| crystal | symmetry | case | theory | remark | critical engineering strain εc at peak tensile stress [%] |
|---|---|---|---|---|---|
| BP (boron phosphide) | F-43m | in tension along [111], other stresses relaxed | RPBE | not checked against measurements | 15 |